Simulation summary

ωB97M-V/SMD//B3LYP-D4 gives the Si–Si oxidation reaction between the HO2⁻ anion and the Si(SiH3)(OH)2–SiH3 molecular cluster model of silicon in water (6 further explicit waters, etchant at 1 mol/L, multistep oxidation) (remark: this method missed its lab check) a free energy of the pre-reaction complex with respect to the isolated reactants at 25 °C of -16.6 kJ mol⁻¹, a Gibbs free energy of the first transition state (Si-O bond formation) relative to the separated reactants at 25 °C of 15.4 kJ mol⁻¹, a free energy of the adduct intermediate relative to the isolated reactants at 25 °C of -4.5 kJ mol⁻¹, a second transition-state free energy at 25 °C for silicon–oxygen bond formation with hydrogen transfer and cleavage of the Si–Si and O–O bonds, referenced to infinitely separated reactants of 16.8 kJ mol⁻¹ and a ΔG of the product complex vs. separated reactants (25 °C) of -559.8 kJ mol⁻¹. PBEsol on HSE06 geometries gives Re on Si's site in zinc-blende SiGe (F-43m) (an ordered alloy, charge +1, spin 1, about Td symmetry, nucleus: Si with 4 Ge at 2.40 to 2.41 Å, 3.96 Å from the atom with the most spin, mean of 12 alike) (remark: another electronic state than HSE06's; not a gapped ground state in this method) a site spin magnetisation (Voronoi-cell integration) of 0.015 electrons. ωB97X-D3(BJ) predicts that the gas-phase OA reaction Rh(C2H4)2(acac) + SiH2Cl2 → Rh(SiH2Cl)(C2H4)2(acac)Cl (acac: acetylacetonate) has a molar activation entropy from infinitely separated reactants along the singlet reaction path at 1 bar and 298 K of -185.5 J/(mol K) and a zero-point energy correction to the activation enthalpy from separated reactants (singlet pathway) of 5.1 kJ mol⁻¹. LDA on r2SCAN+rVV10 geometries predicts that a free-standing (0001) film of 6 cation layers cut from wurtzite (P63mc) ZnO (2×2 cell, with 3 × (F⁻ added on the positive face and H⁺ added on the negative face) per 36 Å² cell) (remark: not checked against measurements; unsure, as the film's gap is nearly or fully closed in r2SCAN+rVV10; sensitive to the arrangement of H) has a vacuum level (VL) offset of the +P face with respect to the −P face of 5.57 eV. rev-vdW-DF2 predicts that Al(C2H5)3Cl* → Al(C2H5)3* + Cl* on the Al-terminated NiAl(100) surface has an aluminum-chlorine distance in the activated complex (bond being broken) of 3.10 angstrom, a magnitude of the TS imaginary frequency with the slab atoms held fixed of 56 1/cm, a net QTAIM charge on the adsorbate in the transition state of -1.06 e and an E_ZPE(TS) − E_ZPE(IS) of -0.06 eV. ωB97X-D3(BJ) predicts that the product complex of the gas-phase protolysis Sc(acac)3 + HI → Sc(acac)2I + Hacac (singlet; Hacac: acetylacetone (enol), acac: acetylacetonate) has an entropy with respect to the infinitely separated reactants (298 K, 1 bar) of -148.5 J/(mol K) and a q_Hirshfeld (first reactant fragment) of 0.21 e. RPBE//r2SCAN+rVV10 gives the reaction N-H* + TiBr4 → N-TiBr3* + HBr (first ligand exchange) on NH-terminated TiN(111) with NH at every N site of the next layer (0.93 nm² cell) (remark: not checked against measurements) an adsorption energy before reaction (negative if bound) of -0.25 eV, an overall reaction energy, from separated reactants to separated products of 1.14 eV, a reaction energy from separated reactants to separated products, best site found of 0.37 eV, an energy of reaction from isolated reactants to adsorbed products, before any product desorbs of 1.12 eV and a desorption energy of the gas-phase product of 0.02 eV. r²SCAN predicts that an O atom (bonded to 3 Ga; 2.36 Å from the defect) at an O vacancy with two H 2.2 and 4.7 Å away (charge +2; as one H on metal and a hydroxyl; the missing O was bonded to 2 In, 1 Ga and 1 Zn; the metals nearest to the vacant site are Zn at 2.0 Å, Ga at 2.1 Å, In at 2.5 Å, In at 2.9 Å and Ga at 3.2 Å) in non-crystalline In–Ga–Zn oxide with [In]:[Ga]:[Zn] = 1:2:1 (remark: not checked against measurements; a learned potential made the glass; without the cell's charged background, about 0.2 eV higher per unit of positive charge; with the core hole its sign may differ) has an O 1s BE shift (initial state only) vs. mean O BE of the defect-free film of 0.77 eV and an initial-state O 1s core-level binding energy shift relative to the same atom in the defect-free structure of 0.10 eV. transition-state theory on RPBE//r2SCAN+rVV10 gives the ligand transfer F* + HCl → Cl* + HF, which hands Cl to a top Hf atom (originally bonded to 6 F) on HfF4(-111) (1.78 nm² cell) (remark: r2SCAN+rVV10 missed its lab check on barriers; the barrier may be largely the molecule's release from another site) a log10 of the rate per vacant site in s⁻¹ for barrier crossing from the gas phase, 1 Torr and 150 °C of -3.2, a log10 of the rate per vacant site in s⁻¹ for barrier crossing from the gas phase, 1 Torr and 250 °C of -2.2 and a log10 of the rate per vacant site in s⁻¹ for barrier crossing from the gas phase, 1 Torr and 350 °C of -1.4. HSE06 predicts that an As dangling-bond defect (two Ga back bonds) in the near-interface region of the Al2O3/GaAs(001) stack with As-terminated GaAs (0.7 Å into the GaAs from interface 1, the upper As-terminated (001) face of GaAs against Al2O3, total charge 0, reaction: among the atoms of As-H + HF, a step that breaks As-H and F-H and forms As-As and H-H) (remark: one path at one site in one model; a more direct path may be much lower; a doubtful saddle; no saddle lies above both ends; not checked against measurements) has an E_a,rev of 1.35 eV. harmonic transition-state theory on optB88-vdW//rev-vdW-DF2 predicts that the reaction chd* → cyclo[CH2CHCHCHCHCH]* + H* on Rh(111) precovered with 2.5 Me-amd per nm² (1.57 nm² cell, Me-amd: N,N'-dimethylacetamidinate, chd: 1,3-cyclohexadiene) (remark: the same calculation in rev-vdW-DF2 missed its lab check on clean surfaces' barriers; may be too fast, as any rise to the separated fragments isn't counted) has a log10 of the rate constant of the forward reaction in s⁻¹ at 200 °C of 9.4, a log10 of the rate constant of the forward reaction in s⁻¹ at 300 °C of 10.1 and a log10 of the rate constant of the forward reaction in s⁻¹ at 400 °C of 10.5. RPBE on r2SCAN geometries predicts that Li diffusing interstitially in Mo2N (#141) (remark: not checked against measurements; the host's order may not be its lowest; the perfect host can distort, which makes this less sure) has an activation energy for migration in three dimensions of 0.09 eV and a solution energy at the highest saddle point, relative to bulk Li of 3.19 eV.